First-principles data

| formula | system | functional | remark | result |
|---|---|---|---|---|
| Ga₂O₃ (amorphous) | O atom (bonded to 3 Ga; 2.57 Å from the defect) at an O vacancy holding two H (charge 0; as two H on metals; the missing O was bonded to 3 Ga; nearest metals Ga at 1.8 Å, Ga at 1.9 Å, Ga at 2.0 Å, Ga at 2.8 Å and Ga at 3.2 Å) | r2SCAN | not checked against measurements; a learned potential made the glass; with the core hole its sign may differ | initial-state chemical shift of the O 1s binding energy from its mean in the defect-free film 0.26 eV; initial-state O 1s core-level binding energy shift relative to the same atom in the defect-free structure -0.23 eV |
| amorphous Ga-Zn oxide (Ga:Zn = 2:1) | O atom (bonded to 1 Ga and 2 Zn; 2.66 Å from the defect) at an O vacancy holding one H (charge +1; as H on metal; the missing O was bonded to 2 Ga and 1 Zn; nearest metals Ga at 1.6 Å, Zn at 2.4 Å, Ga at 2.4 Å, Ga at 3.1 Å and Ga at 3.1 Å) | r2SCAN | not checked against measurements; a learned potential made the glass; without the cell's charged background, about 0.2 eV higher per unit of positive charge; with the core hole its sign may differ | initial-state chemical shift of the O 1s binding energy from its mean in the defect-free film -1.18 eV; initial-state O 1s core-level binding energy shift relative to the same atom in the defect-free structure 0.20 eV |
| amorphous In-Ga-Zn-O (In:Ga:Zn = 2:1:2) | O atom (bonded to 1 Ga and 2 Zn; 3.97 Å from the defect) at interstitial H (charge -1; as a hydroxyl; nearest metals Zn at 2.5 Å, In at 2.8 Å, In at 3.0 Å, In at 3.1 Å and Zn at 3.2 Å) | r2SCAN | not checked against measurements; a learned potential made the glass; metals trap two of the electrons, and in HSE06 such forms are almost never as stable as charge +1; without the cell's charged background, about 0.2 eV higher per unit of positive charge; with the core hole its sign may differ | initial-state chemical shift of the O 1s binding energy from its mean in the defect-free film -0.02 eV; initial-state O 1s core-level binding energy shift relative to the same atom in the defect-free structure -0.06 eV |
| amorphous In-Ga-Zn-O (In:Ga:Zn = 1:4:1) | O atom (neighbours Ga at 1.79 Å (which has 4 O), Ga at 1.95 Å (5 O), Zn at 1.97 Å (4 O)), pristine structure from quench run 6 | r2SCAN | not checked against measurements; a learned potential made the glass | initial-state chemical shift of the O 1s binding energy from its mean in the defect-free film -0.29 eV |